Computed values

Within DFT-r2SCAN, CrPtPd6 (space group P4/mmm) is found to have a K_0 of 185 GPa.
Within SevenNet-l3i5 (machine-learned potential), trigonal Ga3BN2P2 (space group P3m1) is found to have an elastic modulus C44 of 26.71 GPa, a Poisson's ratio (Hill) of 0.340, an empirically estimated Vickers hardness of 4.947 GPa, a longitudinal wave velocity of the polycrystalline aggregate of 5.351 km s⁻¹, an isotropic aggregate V_S of 2.632 km s⁻¹ and a Debye temperature Θ_D from the average sound velocity of 368.6 K.
Within DFT-PBEsol, monoclinic Au8Zn2Mg intermetallic (space group C2/m) (in the unit cell of Au8Zn2Ga) is found to have an average nearest-neighbor distance at the 12-coordinate Mg site of 2.874 Å.
Within WC, tetragonal Ta2Cd intermetallic (space group I4/mmm) is found to have an electronic density of states near the Fermi level (within about 0.2 eV) of 1.118 states/eV per atom and an average Fermi velocity of 3.142 10⁵ m/s.
Within DFT-PBEsol, trigonal Nb6C (niobium carbide) (space group P-31m) (in the unit cell of Zr6C) is found to have an electronic density of states near the Fermi level (within about 0.2 eV) of 1.214 states/eV per atom, an elastic modulus C11 of -74.99 GPa, an elastic modulus C12 of 118.1 GPa, an elastic modulus C13 of 54.22 GPa, an elastic modulus C33 of 106.0 GPa and an elastic modulus C44 of -0.98 GPa.
tetragonal Cd2Hg3Te5 (cadmium mercury telluride) (space group I-4m2) was studied in DFT-r2SCAN, where its average volume per atom equals 35.4 Å^3/atom.
CdHg4Se2Te3 (space group I-4m2) was studied in SevenNet-l3i5 (machine-learned potential), where its average volume per atom equals 34.4 Å^3/atom.
Experimentally, unstrained YSe (Fm-3m) has a band gap of 0 eV (a metal, no gap). rock-salt yttrium monoselenide (space group Fm-3m) (+1.6% uniaxial deformation along [001], cell otherwise fixed) was studied in LAK, where its computed energy gap equals 0.00 eV.
orthorhombic Sr4PdAu3 intermetallic (space group Pmm2) was studied in DFT-PBEsol, where its average volume per atom equals 28.0 Å^3/atom.
InNiGaF6 (space group P312) was studied in DFT-HSE06, where its formation energy per atom equals -2.45 eV atom⁻¹.
orthorhombic silver thioarsenate (Ag3AsS4) (space group Pmn21) was studied in Hartree-Fock, where its computed energy gap equals 8.49 eV.
Experiment gives CdSiO3 (phase not stated) a formation enthalpy of -2.462 eV/atom (298 K). rhombohedral cadmium metasilicate (CdSiO3) (space group R-3c) was studied in MACE-MPA-0 (machine-learned potential), where its formation energy per atom equals -1.98 eV atom⁻¹.
monoclinic C4H7BrClNS2 (space group Cc) (pressure: 0.5 GPa) was studied in B3LYP, where its computed E_g^dir equals 3.916 eV.
Within DFT-PBEsol, cubic MgNbOsAl intermetallic (space group F-43m) is found to have a shear modulus (VRH average) of 81.43 GPa, a Hill Young's modulus E_H of 212.7 GPa, an elastic modulus C11 of 240.4 GPa, an elastic modulus C12 of 154.1 GPa and an elastic modulus C44 of 124.5 GPa.
trigonal Co2Cu7 intermetallic (space group P-31m) was studied in DFT-PBEsol, where its formation energy per atom equals 0.08 eV atom⁻¹.
orthorhombic HfZr3Mo2Si4 (hafnium zirconium molybdenum silicide) (space group Amm2) was studied in PBEsol+DMFT, where its largest long-lived d-shell local moment in the paramagnetic state equals 0.087 μB, its max. d-shell μ_inst equals 1.740 μB and its quasi-particle mass in units of the bare band mass equals 1.060.
Within PET-OMAD-S (machine-learned potential), monoclinic AlIn4N3P2 (space group Cm) is found to have a shear modulus (VRH average) of 41.23 GPa, a Hill Young's modulus E_H of 109.1 GPa, a Poisson's ratio (Hill) of 0.323, an empirically estimated Vickers hardness of 6.226 GPa, a longitudinal wave velocity of the polycrystalline aggregate of 5.322 km s⁻¹ and an isotropic aggregate V_S of 2.723 km s⁻¹.
Within DFT-HSE06, triclinic Tl4Na4As3P (space group P1) is found to have a computed energy gap of 0.00 eV.
Within DFT-r2SCAN, MgNbFe2 (space group Fm-3m) is found to have an average volume per atom of 15.2 Å^3/atom.
Within SOGGA11-X, orthorhombic BaPb2Hf3O9 (barium lead hafnium oxide) (space group Cmmm) is found to have a computed energy gap of 6.40 eV.
orthorhombic HfZr2TiO8 (hafnium zirconium titanium oxide) (space group C222) was studied in GW (G0W0@r2SCAN), where its computed E_g^dir equals 4.940 eV.
trigonal Ge3S4Te2 (space group P3m1) ((0001) plane strained biaxially by +0.5%) was studied in HSE06+D3(BJ), where its electronic density of states near the Fermi level (within about 0.2 eV) equals 0.382 states/eV per atom.
Within DFT-HSE06, Sc2Ir3PdSi4 (space group P-4m2) is found to have an electronic density of states near the Fermi level (within about 0.2 eV) of 0.290 states/eV per atom.
AlPd6Te (space group P4/mmm) was studied in DFT-PBEsol, where its lowest ω_opt(Γ) (< 0 if imaginary) equals 60.28 cm⁻¹.
tetragonal Ba2In7Sn intermetallic (space group P-4m2) (pressure: 1 GPa) was studied in PET-OMat-S (machine-learned potential), where its average volume per atom equals 30.8 Å^3/atom.
monoclinic Ni4Co2AuIn3 intermetallic (space group Pm) ((001) plane strained biaxially by +0.75%) was studied in SevenNet-l3i5 (machine-learned potential), where its strain energy per atom equals 0.708 meV atom⁻¹ and its direction-averaged in-plane stress σ_ip (positive for tension) equals 0.936 GPa.
monoclinic Co3PdSiGe3 (space group Cm) was studied in DFT-PBEsol (remark: without LO-TO splitting), where its highest Γ-point phonon frequency equals 457 cm⁻¹.
rhombohedral HfAlScMgO6 (space group R3) was studied in DD-r2SCANH, where its computed energy gap equals 7.50 eV.
In experiments on HfO2 (phase not stated), the band gap is 5.6 eV (approximate, gate dielectric). cotunnite hafnium oxide was studied in B3LYP, where its computed energy gap equals 5.38 eV.
rhombohedral C4F6 (space group R-3m) (pressure: 4.5 GPa) was studied in DFT (LDA), where its average volume per atom equals 10.1 Å^3/atom.
Within MS-PBEl, C36H22Br3N10 (space group P-1) (remark: doubtful: the run may have ended in a false, metastable or unconverged electronic or spin state) is found to have a highest spin magnetic moment among all atomic sites of 0.000 μB.
tetragonal WCu8 intermetallic (space group I4/mmm) (in the unit cell of WNi8) was studied in r2SCAN+rVV10, where its electronic density of states near the Fermi level (within about 0.2 eV) equals 0.539 states/eV per atom.